Relaxed structures from a DFT study of Sc on Si's site at the C core of the basal 90° Shockley partial in SiC (P63mc)

They can include metastable forms and reference structures, such as a clean host or a free molecule. Learned potentials proposed many of the starting structures, and made any amorphous part.

The defect in the dipole's cell (C448ScSi447, net moment 1 μB), relaxed in r2SCAN:
896
Lattice="19.5304 -20.1947 -1.4829 17.7455 20.1947 1.5496 0 0 12.3107" pbc="T T T"
C 7.017 -2.948 -0.103
Si 5.293 -2.258 -0.088
C 19.102 -17.971 -0.028
Si 20.901 -17.346 -0.024
C 20.984 -15.45 -0.003
C 15.689 -15.426 -0.012
Si 17.464 -14.803 -0.005
Si 22.777 -14.824 0.005
C 17.5 -12.909 0.016
C 22.815 -12.916 0.028
Si 15.738 -12.279 0.015
Si 21.042 -12.285 0.025
C 10.429 -10.419 0.022
C 15.737 -10.399 0.033
C 21.052 -10.389 0.042
Si 13.965 -9.784 0.032
Si 19.273 -9.76 0.042
C 8.649 -7.955 0.003
C 13.944 -7.906 0.049
Si 10.424 -7.367 0.036
C 31.812 -5.314 0.029
Si 6.939 -4.843 -0.042
Si 28.179 -4.572 0.037
C 33.734 -2.811 -0.005
C 28.168 -2.599 0.003
Si 31.966 -2.149 -0.021
Si 26.388 -12.304 0.051
C 26.399 -10.387 0.055
Si 24.619 -9.742 0.052
C 19.251 -7.863 0.059
C 24.615 -7.825 0.066
C 29.973 -7.819 0.053
Si 15.698 -7.262 0.058
Si 21.022 -7.229 0.066
Si 26.399 -7.173 0.068
C 10.418 -5.521 0.058
C 15.647 -5.378 0.082
C 20.968 -5.337 0.087
C 26.383 -5.252 0.082
Si 12.14 -4.824 0.078
Si 17.394 -4.728 0.088
Si 22.737 -4.691 0.095
C 12.08 -2.934 0.12
C 17.278 -2.835 0.111
C 22.62 -2.797 0.125
Si 10.311 -2.413 0.138
Si 15.483 -2.22 0.119
Si 20.793 -2.186 0.117
Si 26.224 -2.074 0.133
C 15.246 -0.335 0.143
C 20.574 -0.303 0.136
Si 18.768 0.323 0.125
Si 13.415 0.277 0.186
Si 24.045 0.37 0.195
C 25.84 -0.219 0.301
C 9.811 -0.567 0.394
C 8.287 -0.584 1.212
C 29.62 -0.194 1.304
Si 4.712 0.284 1.397
Si 31.41 0.386 1.427
C 4.936 2.187 1.449
Si 6.784 2.804 1.449
Si 18.245 -17.334 1.513
C 23.655 -15.464 1.543
C 18.328 -15.442 1.532
Si 14.833 -14.779 1.53
Si 20.111 -14.812 1.538
Si 7.767 -7.349 1.534
C 7.78 -5.49 1.514
C 4.426 -2.896 1.464
C 30.998 -2.757 1.532
Si 7.885 -2.382 1.457
Si 2.705 -2.213 1.464
Si 34.668 -2.185 1.529
Si 29.208 -2.049 1.501
C 2.885 -0.317 1.451
C 34.875 -0.292 1.493
Si 36.678 0.332 1.509
C 31.586 2.274 1.5
Si 33.36 2.881 1.515
Si 28.165 3.02 1.526
C 6.811 4.715 1.517
C 28.178 4.867 1.541
Si 29.948 5.449 1.54
Si 10.43 10.445 1.546
C 15.8 12.31 1.531
C 21.102 12.284 1.535
Si 17.584 12.932 1.529
Si 22.874 12.888 1.535
Si 12.242 12.978 1.53
C 17.644 14.824 1.508
C 22.912 14.768 1.511
Si 14.099 15.487 1.505
Si 19.435 15.451 1.504
C 19.552 17.348 1.476
Si 17.808 17.995 1.475
C 14.857 -12.896 1.551
C 20.152 -12.912 1.56
C 25.485 -12.928 1.586
Si 13.092 -12.275 1.551
Si 18.384 -12.284 1.558
Si 23.711 -12.287 1.574
C 13.089 -10.41 1.567
C 18.389 -10.394 1.576
C 23.724 -10.382 1.587
Si 11.315 -9.812 1.564
Si 16.615 -9.767 1.576
Si 21.942 -9.751 1.585
Si 27.292 -9.74 1.597
C 11.305 -7.951 1.574
C 16.59 -7.877 1.594
C 21.928 -7.848 1.602
C 27.296 -7.813 1.603
Si 13.056 -7.302 1.588
Si 18.353 -7.243 1.601
Si 23.707 -7.206 1.608
Si 29.08 -7.166 1.591
C 13.02 -5.427 1.613
C 18.296 -5.355 1.622
C 23.665 -5.307 1.628
C 29.092 -5.232 1.578
Si 9.545 -4.921 1.594
Si 14.753 -4.754 1.623
Si 20.054 -4.713 1.629
Si 30.924 -4.657 1.565
Si 25.445 -4.643 1.631
C 10.498 2.094 1.636
C 15.935 2.202 1.643
C 21.248 2.23 1.644
C 26.429 2.389 1.638
Si 12.294 2.771 1.64
Si 17.699 2.837 1.636
Si 22.986 2.876 1.644
C 12.237 4.677 1.601
C 17.614 4.726 1.609
C 22.92 4.76 1.61
Si 8.626 5.305 1.562
Si 14.02 5.333 1.602
Si 19.378 5.365 1.606
Si 24.663 5.43 1.596
C 8.637 7.235 1.557
C 13.993 7.242 1.578
C 19.339 7.257 1.583
C 24.643 7.299 1.577
C 29.954 7.318 1.559
Si 12.207 7.873 1.57
Si 17.558 7.879 1.578
Si 22.869 7.893 1.579
Si 28.18 7.918 1.562
C 12.208 9.785 1.552
C 17.55 9.77 1.557
C 22.857 9.765 1.562
Si 15.776 10.408 1.551
Si 21.089 10.397 1.556
Si 26.398 10.377 1.564
C 9.559 -3.091 1.652
C 14.648 -2.86 1.653
C 19.934 -2.82 1.653
C 25.35 -2.744 1.669
Si 12.862 -2.261 1.67
Si 18.126 -2.201 1.651
Si 23.486 -2.155 1.668
C 12.545 -0.38 1.741
C 17.916 -0.316 1.663
C 23.217 -0.278 1.719
Si 16.101 0.309 1.673
Si 21.417 0.339 1.679
Si 10.651 0.189 1.855
Si 26.622 0.544 1.883
Si 7.471 0.217 2.737
Si 28.831 0.548 2.807
C 5.599 -0.362 2.901
Si 6.932 -4.855 3.043
C 7.004 -2.987 2.994
Si 5.326 -2.254 2.981
C 32.235 -0.262 2.98
Si 2.049 0.323 2.982
Si 34.034 0.349 3.027
C 7.677 2.117 2.98
C 2.236 2.216 2.997
C 29.007 2.394 3.043
Si 4.054 2.83 2.988
Si 30.767 2.942 3.046
Si 5.926 5.353 3.046
C 14.975 14.842 3.047
C 20.286 14.802 3.048
Si 22.066 15.415 3.048
Si 16.778 15.466 3.044
C 16.893 17.363 3.02
C 19.101 -17.969 3.052
Si 20.9 -17.343 3.054
C 15.689 -15.425 3.066
C 20.982 -15.449 3.076
Si 17.463 -14.802 3.073
Si 22.775 -14.824 3.083
C 17.5 -12.908 3.093
C 22.814 -12.917 3.107
Si 15.737 -12.278 3.093
Si 21.041 -12.285 3.103
Si 26.388 -12.305 3.129
C 10.429 -10.419 3.099
C 15.737 -10.399 3.11
C 21.052 -10.389 3.12
C 26.4 -10.388 3.133
Si 13.964 -9.782 3.109
Si 19.273 -9.76 3.119
Si 24.619 -9.743 3.13
C 8.648 -7.953 3.079
C 13.943 -7.903 3.124
C 19.251 -7.863 3.137
C 24.616 -7.826 3.144
C 29.973 -7.82 3.131
Si 10.422 -7.361 3.111
Si 15.698 -7.261 3.134
Si 21.023 -7.229 3.144
Si 26.399 -7.173 3.146
C 10.414 -5.511 3.132
C 31.812 -5.314 3.107
Si 28.179 -4.572 3.115
C 33.734 -2.811 3.074
C 28.168 -2.599 3.08
Si 31.966 -2.149 3.057
C 34.205 2.239 3.052
Si 9.534 2.698 3.134
C 9.527 4.634 3.118
C 14.935 4.71 3.146
C 20.275 4.737 3.149
C 25.545 4.831 3.136
C 30.812 4.815 3.073
Si 11.319 5.301 3.13
Si 16.709 5.353 3.143
Si 22.03 5.381 3.144
Si 27.3 5.464 3.091
C 11.311 7.226 3.109
C 16.671 7.252 3.12
C 21.995 7.267 3.121
C 27.295 7.324 3.099
Si 9.531 7.874 3.096
Si 14.885 7.874 3.114
Si 20.219 7.883 3.118
Si 25.519 7.91 3.112
C 9.538 9.796 3.085
C 14.882 9.774 3.094
C 20.207 9.767 3.098
C 25.511 9.771 3.104
Si 13.106 10.421 3.088
Si 18.438 10.403 3.092
Si 23.738 10.385 3.098
C 13.127 12.332 3.072
C 18.457 12.298 3.071
C 23.74 12.258 3.079
Si 14.92 12.946 3.067
Si 20.233 12.916 3.07
C 15.646 -5.377 3.157
C 20.969 -5.338 3.164
C 26.383 -5.252 3.159
Si 12.14 -4.821 3.155
Si 17.393 -4.728 3.164
Si 22.738 -4.691 3.172
C 12.083 -2.936 3.2
C 17.277 -2.835 3.187
C 22.62 -2.798 3.202
Si 10.319 -2.405 3.22
Si 15.48 -2.219 3.192
Si 20.793 -2.186 3.194
Si 26.224 -2.074 3.21
C 15.245 -0.334 3.216
C 20.575 -0.303 3.213
Si 18.769 0.323 3.2
C 13.24 2.171 3.188
C 18.604 2.215 3.178
C 23.865 2.26 3.19
Si 15.016 2.818 3.176
Si 20.356 2.851 3.177
Si 25.569 2.97 3.175
Si 13.411 0.278 3.255
Si 24.045 0.37 3.272
C 25.84 -0.219 3.379
C 9.888 -0.57 3.519
C 8.303 -0.549 4.172
C 29.619 -0.194 4.382
C 4.434 -2.878 4.534
Si 7.888 -2.385 4.511
Si 2.71 -2.214 4.537
C 2.922 -0.318 4.506
Si 4.75 0.294 4.459
Si 31.409 0.386 4.505
C 4.935 2.187 4.523
Si 6.773 2.779 4.521
C 17.988 19.892 4.538
Si 18.243 -17.332 4.591
C 23.657 -15.468 4.62
C 18.327 -15.44 4.61
Si 14.833 -14.778 4.608
Si 20.109 -14.811 4.617
C 14.857 -12.896 4.628
C 20.151 -12.911 4.638
Si 13.092 -12.275 4.628
Si 18.383 -12.283 4.636
C 13.089 -10.409 4.643
Si 11.314 -9.811 4.64
C 11.304 -7.95 4.649
Si 7.768 -7.354 4.613
C 7.781 -5.499 4.594
Si 30.924 -4.657 4.643
C 30.997 -2.757 4.609
Si 34.667 -2.185 4.608
Si 29.207 -2.049 4.579
C 34.873 -0.291 4.574
Si 36.675 0.334 4.59
C 31.585 2.274 4.578
Si 33.36 2.881 4.592
Si 28.165 3.02 4.603
C 6.817 4.687 4.58
C 28.178 4.867 4.619
Si 8.625 5.293 4.639
Si 29.948 5.449 4.617
C 8.636 7.226 4.634
C 29.954 7.318 4.636
Si 12.204 7.868 4.647
Si 28.18 7.918 4.639
C 12.207 9.782 4.629
C 17.551 9.771 4.635
C 22.857 9.765 4.639
Si 10.43 10.444 4.623
Si 15.777 10.408 4.629
Si 21.089 10.395 4.634
Si 26.398 10.378 4.641
C 15.8 12.31 4.609
C 21.1 12.281 4.613
Si 17.584 12.931 4.607
Si 22.871 12.883 4.614
Si 12.242 12.978 4.608
C 17.643 14.823 4.586
C 22.908 14.756 4.592
Si 14.099 15.486 4.583
Si 19.433 15.45 4.583
C 19.548 17.346 4.558
Si 17.805 17.996 4.556
C 25.488 -12.939 4.66
Si 23.712 -12.291 4.65
C 18.389 -10.394 4.654
C 23.725 -10.385 4.664
Si 16.615 -9.767 4.653
Si 21.942 -9.753 4.663
Si 27.292 -9.74 4.674
C 16.59 -7.877 4.67
C 21.928 -7.848 4.68
C 27.297 -7.813 4.681
Si 13.057 -7.303 4.664
Si 18.353 -7.244 4.678
Si 23.707 -7.206 4.686
Si 29.08 -7.166 4.669
C 13.023 -5.429 4.688
C 18.297 -5.356 4.698
C 23.665 -5.308 4.705
C 29.092 -5.232 4.656
Si 9.543 -4.92 4.67
Si 14.756 -4.755 4.699
Si 20.055 -4.713 4.706
Si 25.445 -4.643 4.709
C 9.557 -3.088 4.731
C 14.655 -2.862 4.729
C 19.935 -2.82 4.729
C 25.35 -2.744 4.746
Si 12.872 -2.263 4.745
Si 18.128 -2.201 4.726
Si 23.486 -2.155 4.746
C 17.919 -0.316 4.738
Si 16.106 0.309 4.745
C 10.509 2.088 4.719
C 15.937 2.202 4.719
C 21.247 2.229 4.721
C 26.429 2.389 4.716
Si 12.303 2.772 4.716
Si 17.7 2.837 4.713
Si 22.986 2.876 4.722
C 12.237 4.675 4.678
C 17.614 4.726 4.687
C 22.92 4.76 4.687
Si 14.02 5.333 4.678
Si 19.379 5.365 4.683
Si 24.663 5.43 4.673
C 13.992 7.241 4.655
C 19.339 7.257 4.66
C 24.642 7.299 4.654
Si 17.559 7.88 4.656
Si 22.869 7.893 4.656
C 12.578 -0.379 4.826
C 23.217 -0.278 4.797
Si 21.417 0.339 4.757
Si 10.709 0.189 4.948
Si 26.622 0.544 4.961
Si 7.488 0.219 5.795
Si 28.831 0.548 5.885
C 5.621 -0.358 5.972
C 19.102 -17.969 6.127
Si 20.902 -17.343 6.131
C 15.689 -15.425 6.144
Si 6.936 -4.856 6.116
C 7.014 -2.982 6.065
Si 5.335 -2.254 6.057
Si 31.965 -2.149 6.135
C 32.233 -0.262 6.058
Si 2.074 0.321 6.052
Si 34.03 0.35 6.105
C 7.683 2.113 6.053
C 2.241 2.214 6.072
C 34.203 2.24 6.13
C 29.007 2.394 6.121
Si 4.055 2.828 6.067
Si 30.766 2.942 6.124
Si 5.929 5.339 6.118
C 13.127 12.331 6.149
C 18.458 12.299 6.149
Si 14.92 12.946 6.145
Si 20.234 12.917 6.147
C 14.975 14.842 6.125
C 20.289 14.805 6.126
Si 22.069 15.42 6.121
Si 16.777 15.465 6.122
C 16.892 17.362 6.1
C 20.983 -15.449 6.152
Si 17.463 -14.802 6.151
Si 22.776 -14.825 6.161
C 17.5 -12.908 6.171
C 22.814 -12.919 6.184
Si 15.737 -12.278 6.171
Si 21.042 -12.285 6.181
Si 26.389 -12.305 6.203
C 10.43 -10.42 6.176
C 15.738 -10.399 6.187
C 21.052 -10.389 6.198
C 26.4 -10.389 6.209
Si 13.965 -9.784 6.185
Si 19.273 -9.76 6.197
Si 24.619 -9.743 6.207
C 8.65 -7.956 6.157
C 13.945 -7.906 6.2
C 19.251 -7.863 6.214
C 24.616 -7.826 6.221
C 29.973 -7.82 6.208
Si 10.423 -7.363 6.186
Si 15.699 -7.263 6.211
Si 21.023 -7.229 6.221
Si 26.399 -7.173 6.223
C 10.417 -5.514 6.206
C 15.649 -5.379 6.233
C 20.968 -5.338 6.242
C 26.383 -5.252 6.237
C 31.812 -5.314 6.184
Si 12.145 -4.828 6.23
Si 17.396 -4.729 6.241
Si 28.179 -4.572 6.193
C 33.733 -2.811 6.151
C 28.168 -2.599 6.158
Si 9.546 2.695 6.211
C 9.529 4.63 6.196
C 14.936 4.711 6.223
C 20.275 4.737 6.227
C 25.545 4.831 6.213
C 30.812 4.815 6.151
Si 11.321 5.3 6.208
Si 16.71 5.354 6.22
Si 22.03 5.381 6.222
Si 27.3 5.464 6.168
C 11.311 7.224 6.188
C 16.671 7.252 6.197
C 21.995 7.266 6.199
C 27.295 7.324 6.177
Si 9.531 7.871 6.173
Si 14.885 7.874 6.191
Si 20.219 7.883 6.196
Si 25.52 7.91 6.189
C 9.538 9.794 6.162
C 14.883 9.774 6.171
C 20.207 9.766 6.176
C 25.512 9.771 6.181
Si 13.105 10.419 6.165
Si 18.438 10.403 6.17
Si 23.738 10.383 6.176
C 23.74 12.256 6.157
Si 22.737 -4.691 6.25
C 12.093 -2.941 6.274
C 17.283 -2.836 6.263
C 22.62 -2.798 6.28
Si 10.33 -2.417 6.292
Si 15.491 -2.221 6.267
Si 20.793 -2.187 6.272
Si 26.224 -2.074 6.288
C 15.264 -0.335 6.293
C 20.574 -0.303 6.291
Si 13.445 0.278 6.329
Si 18.768 0.323 6.278
Si 24.045 0.37 6.35
C 13.248 2.17 6.266
C 18.604 2.215 6.256
C 23.865 2.26 6.267
Si 15.021 2.82 6.254
Si 20.356 2.851 6.255
Si 25.569 2.97 6.253
C 25.839 -0.219 6.456
C 9.898 -0.581 6.586
C 8.338 -0.563 7.196
C 29.618 -0.194 7.46
Si 4.77 0.294 7.545
C 4.444 -2.874 7.612
Si 7.901 -2.396 7.58
Si 2.715 -2.215 7.615
C 2.939 -0.319 7.584
C 34.874 -0.291 7.647
Si 31.408 0.386 7.583
C 4.942 2.185 7.603
Si 6.774 2.78 7.601
C 19.554 17.349 7.634
Si 17.81 17.996 7.632
C 18.005 19.892 7.61
Si 18.245 -17.333 7.668
C 23.658 -15.469 7.696
C 18.328 -15.441 7.687
Si 14.833 -14.778 7.686
Si 20.111 -14.812 7.694
C 14.858 -12.896 7.706
C 20.152 -12.912 7.715
C 25.486 -12.931 7.733
Si 13.092 -12.276 7.706
Si 18.384 -12.284 7.714
Si 23.711 -12.288 7.727
C 13.09 -10.41 7.721
C 18.389 -10.394 7.731
C 23.724 -10.383 7.742
Si 11.315 -9.813 7.717
Si 16.615 -9.767 7.731
Si 21.942 -9.752 7.741
C 11.306 -7.952 7.725
C 16.59 -7.877 7.748
Si 7.769 -7.358 7.689
Si 13.059 -7.309 7.74
Si 29.08 -7.166 7.746
C 7.784 -5.502 7.669
C 29.092 -5.232 7.733
Si 9.547 -4.931 7.744
Si 30.924 -4.657 7.72
C 30.997 -2.757 7.687
Si 34.667 -2.185 7.683
Si 29.207 -2.049 7.657
Si 36.677 0.334 7.661
C 31.585 2.275 7.655
Si 33.359 2.881 7.67
Si 28.165 3.019 7.681
C 6.821 4.685 7.657
C 28.178 4.867 7.696
Si 8.628 5.294 7.717
Si 29.948 5.449 7.695
C 8.636 7.226 7.712
C 13.992 7.241 7.733
C 19.339 7.257 7.738
C 24.643 7.299 7.732
C 29.954 7.317 7.714
Si 12.205 7.868 7.724
Si 17.559 7.88 7.733
Si 22.869 7.892 7.734
Si 28.18 7.917 7.717
C 12.207 9.782 7.706
C 17.551 9.771 7.713
C 22.856 9.764 7.717
Si 10.43 10.444 7.7
Si 15.777 10.408 7.707
Si 21.089 10.395 7.711
Si 26.398 10.376 7.718
C 15.8 12.31 7.687
C 21.101 12.282 7.69
Si 17.585 12.932 7.684
Si 22.872 12.884 7.69
Si 12.242 12.978 7.685
C 17.644 14.824 7.664
C 22.91 14.762 7.668
Si 14.098 15.486 7.661
Si 19.435 15.452 7.66
Si 27.292 -9.74 7.752
C 21.928 -7.848 7.758
C 27.296 -7.813 7.758
Si 18.353 -7.244 7.756
Si 23.706 -7.206 7.763
C 13.03 -5.437 7.761
C 18.296 -5.356 7.777
C 23.665 -5.307 7.783
Si 14.761 -4.759 7.775
Si 20.055 -4.713 7.785
Si 25.445 -4.643 7.787
C 9.569 -3.099 7.803
C 14.668 -2.865 7.803
C 19.935 -2.821 7.808
C 25.35 -2.744 7.824
Si 12.892 -2.272 7.814
Si 18.128 -2.202 7.806
Si 23.486 -2.155 7.823
C 17.92 -0.317 7.82
Si 16.108 0.308 7.828
Si 21.416 0.339 7.835
C 10.519 2.078 7.795
C 15.938 2.201 7.799
C 21.247 2.229 7.799
C 26.429 2.389 7.794
Si 12.309 2.773 7.793
Si 17.701 2.837 7.791
Si 22.986 2.876 7.8
C 12.238 4.675 7.756
C 17.614 4.726 7.764
C 22.92 4.76 7.765
Si 14.022 5.334 7.756
Si 19.379 5.365 7.761
Si 24.663 5.43 7.751
C 12.609 -0.386 7.888
C 23.216 -0.278 7.875
Si 10.77 0.176 7.995
Si 26.622 0.544 8.038
Si 7.513 0.244 8.823
Si 28.83 0.548 8.963
C 7.019 -2.99 9.131
Si 5.34 -2.259 9.143
C 5.655 -0.361 9.072
C 32.235 -0.262 9.135
Si 2.059 0.323 9.12
C 7.694 2.117 9.144
C 2.242 2.215 9.148
C 19.103 -17.97 9.204
Si 20.903 -17.346 9.209
C 20.985 -15.451 9.23
C 15.689 -15.426 9.221
Si 17.463 -14.803 9.229
Si 22.778 -14.825 9.239
C 17.5 -12.909 9.249
Si 15.737 -12.279 9.248
C 8.65 -7.956 9.235
Si 6.938 -4.868 9.192
C 33.734 -2.811 9.228
C 28.168 -2.599 9.236
Si 31.966 -2.149 9.212
Si 34.033 0.349 9.181
C 34.204 2.239 9.207
C 29.007 2.394 9.199
Si 4.061 2.826 9.152
Si 30.766 2.942 9.202
C 30.812 4.815 9.229
Si 5.927 5.351 9.193
Si 27.3 5.464 9.246
C 9.538 9.796 9.239
C 14.883 9.774 9.249
Si 13.106 10.421 9.242
Si 18.438 10.403 9.248
C 13.127 12.332 9.226
C 18.458 12.299 9.227
C 23.741 12.255 9.233
Si 14.92 12.946 9.222
Si 20.235 12.918 9.225
C 14.975 14.842 9.203
C 20.291 14.807 9.203
Si 22.072 15.421 9.198
Si 16.777 15.465 9.199
C 16.892 17.363 9.174
C 22.816 -12.917 9.26
Si 21.042 -12.285 9.258
Si 26.388 -12.304 9.281
C 10.43 -10.419 9.254
C 15.738 -10.399 9.266
C 21.052 -10.389 9.275
C 26.399 -10.388 9.287
Si 13.965 -9.784 9.264
Si 19.273 -9.76 9.275
Si 24.619 -9.742 9.285
C 13.944 -7.905 9.28
C 19.251 -7.863 9.293
C 24.615 -7.826 9.299
C 29.973 -7.819 9.286
Si 10.426 -7.369 9.263
Si 15.699 -7.263 9.29
Si 21.022 -7.229 9.299
Si 26.399 -7.173 9.301
C 10.425 -5.521 9.281
C 15.648 -5.378 9.313
C 20.968 -5.338 9.32
C 26.383 -5.252 9.315
C 31.812 -5.314 9.262
Si 12.16 -4.845 9.305
Si 17.395 -4.729 9.32
Si 22.737 -4.691 9.328
Si 28.179 -4.572 9.271
C 12.133 -2.969 9.344
C 17.281 -2.836 9.343
Si 15.487 -2.223 9.35
C 13.245 2.169 9.346
C 18.604 2.215 9.335
C 23.865 2.26 9.345
Si 9.555 2.701 9.288
Si 15.02 2.818 9.333
Si 20.356 2.851 9.333
Si 25.569 2.97 9.33
C 9.531 4.633 9.273
C 14.936 4.71 9.301
C 20.275 4.737 9.305
C 25.545 4.831 9.291
Si 11.323 5.302 9.287
Si 16.71 5.354 9.298
Si 22.03 5.381 9.3
C 11.312 7.226 9.266
C 16.672 7.252 9.275
C 21.995 7.266 9.277
C 27.295 7.324 9.254
Si 9.532 7.874 9.25
Si 14.885 7.874 9.269
Si 20.219 7.883 9.274
Si 25.52 7.91 9.267
C 20.208 9.766 9.254
C 25.512 9.77 9.259
Si 23.738 10.382 9.253
C 22.62 -2.798 9.358
Si 10.387 -2.472 9.354
Si 20.793 -2.186 9.35
Si 26.224 -2.074 9.366
C 15.256 -0.337 9.377
C 20.574 -0.303 9.369
Si 13.433 0.277 9.414
Si 18.768 0.323 9.358
Si 24.045 0.37 9.428
C 25.839 -0.219 9.534
C 10.004 -0.642 9.57
C 8.555 -0.706 9.98
C 29.62 -0.194 10.537
Si 7.944 -2.457 10.639
C 2.9 -0.32 10.642
Si 4.723 0.283 10.645
Si 18.245 -17.334 10.745
C 7.787 -5.497 10.748
C 4.431 -2.89 10.678
Si 2.708 -2.216 10.687
Si 29.207 -2.049 10.735
C 34.876 -0.291 10.725
Si 36.679 0.333 10.739
Si 31.41 0.386 10.66
C 4.948 2.182 10.687
C 31.585 2.274 10.733
Si 6.789 2.814 10.712
Si 33.36 2.881 10.748
C 6.816 4.714 10.724
C 17.644 14.824 10.741
C 22.912 14.758 10.743
Si 14.099 15.487 10.738
Si 19.434 15.451 10.736
C 19.55 17.347 10.706
Si 17.807 17.996 10.706
C 17.997 19.892 10.678
C 23.658 -15.466 10.774
C 18.329 -15.442 10.765
Si 14.833 -14.779 10.763
Si 20.111 -14.812 10.772
C 14.858 -12.896 10.784
C 20.152 -12.912 10.793
C 25.488 -12.93 10.814
Si 13.092 -12.275 10.784
Si 18.384 -12.284 10.792
Si 23.712 -12.288 10.805
C 13.09 -10.41 10.8
C 18.389 -10.394 10.809
C 23.725 -10.383 10.819
Si 11.315 -9.813 10.797
Si 16.615 -9.767 10.809
Si 21.942 -9.752 10.818
Si 27.292 -9.74 10.83
C 11.305 -7.952 10.806
C 16.589 -7.877 10.827
C 21.928 -7.848 10.835
C 27.296 -7.812 10.836
Si 7.769 -7.356 10.769
Si 13.058 -7.307 10.823
Si 18.353 -7.244 10.834
Si 23.706 -7.206 10.841
Si 29.08 -7.166 10.824
C 13.025 -5.435 10.85
C 29.092 -5.232 10.811
Si 9.56 -4.945 10.825
Si 30.924 -4.657 10.798
C 30.997 -2.757 10.765
Si 34.668 -2.185 10.761
Si 28.165 3.02 10.759
C 12.237 4.675 10.834
C 17.614 4.726 10.842
C 22.92 4.76 10.843
C 28.178 4.867 10.774
Si 8.631 5.305 10.797
Si 14.021 5.333 10.833
Si 19.379 5.365 10.839
Si 24.663 5.43 10.829
Si 29.948 5.449 10.773
C 8.638 7.234 10.788
C 13.993 7.241 10.81
C 19.339 7.257 10.816
C 24.643 7.299 10.81
C 29.955 7.318 10.792
Si 12.207 7.873 10.802
Si 17.558 7.88 10.811
Si 22.869 7.893 10.812
Si 28.18 7.918 10.795
C 12.208 9.785 10.783
C 17.551 9.771 10.79
C 22.857 9.765 10.795
Si 10.43 10.445 10.778
Si 15.776 10.408 10.784
Si 21.089 10.395 10.789
Si 26.398 10.376 10.797
C 15.8 12.31 10.764
C 21.101 12.281 10.768
Si 17.584 12.931 10.762
Si 22.873 12.882 10.767
Si 12.242 12.978 10.762
C 18.296 -5.355 10.856
C 23.665 -5.307 10.861
Si 14.757 -4.757 10.857
Si 20.054 -4.713 10.863
Si 25.445 -4.643 10.865
C 9.602 -3.121 10.873
C 14.658 -2.863 10.888
C 19.934 -2.82 10.886
C 25.35 -2.744 10.902
Si 12.877 -2.272 10.903
Si 18.126 -2.202 10.885
Si 23.486 -2.155 10.901
C 17.918 -0.317 10.898
Si 16.104 0.308 10.909
Si 21.417 0.339 10.913
C 10.497 2.083 10.871
C 15.936 2.201 10.877
C 21.248 2.229 10.877
C 26.429 2.389 10.871
Si 12.3 2.77 10.872
Si 17.7 2.837 10.869
Si 22.986 2.876 10.877
C 12.569 -0.385 10.977
C 23.217 -0.278 10.953
Si 10.696 0.185 11.087
Si 26.622 0.544 11.116
Sc 7.483 0.177 11.799
Si 28.831 0.548 12.041
C 5.417 -0.423 12.177
C 32.235 -0.262 12.213
Si 2.063 0.317 12.21
C 2.24 2.211 12.226
C 7.713 2.291 12.243
Si 4.058 2.826 12.231
Si 34.034 0.349 12.259
C 34.205 2.239 12.285
C 29.007 2.394 12.276
Si 30.767 2.942 12.279
C 30.812 4.815 12.306
Si 5.93 5.349 12.279
Si 27.3 5.464 12.324
C 11.318 7.237 12.343
C 27.295 7.325 12.332
Si 9.534 7.876 12.329
Si 14.885 7.874 12.347
Si 25.52 7.91 12.345
C 9.538 9.798 12.317
C 14.882 9.774 12.326
C 20.208 9.767 12.332
C 25.512 9.771 12.337
Si 13.106 10.421 12.321
Si 18.438 10.403 12.326
Si 23.738 10.384 12.331
C 13.127 12.332 12.304
C 18.457 12.298 12.304
C 23.741 12.257 12.312
Si 14.92 12.946 12.3
Si 20.234 12.917 12.303
C 14.975 14.842 12.28
C 20.288 14.804 12.279
Si 22.068 15.417 12.272
Si 16.778 15.466 12.276
C 16.893 17.363 12.251
C 13.239 2.169 12.423
C 18.604 2.215 12.412
C 23.865 2.26 12.423
Si 9.529 2.743 12.373
Si 15.015 2.818 12.41
Si 20.356 2.851 12.411
Si 25.569 2.97 12.408
C 9.551 4.67 12.351
C 14.934 4.71 12.379
C 20.275 4.737 12.383
C 25.545 4.831 12.369
Si 11.328 5.318 12.365
Si 16.708 5.353 12.376
Si 22.03 5.381 12.378
C 16.671 7.252 12.353
C 21.995 7.267 12.354
Si 20.219 7.883 12.351
C 17.997 19.89 13.761
